Simulation summary

| compound | method | remark | Eyring activation enthalpy at 298 K (single step) [kJ mol⁻¹] |
|---|---|---|---|
| gas-phase reaction CH3NCHC(CH2)OH → CH3NCHCCH + H2O | ωB97M(2)//PBE0-D3(BJ) | the same calculation in ωB97M-V missed its lab check on main-group barriers | 341.1 |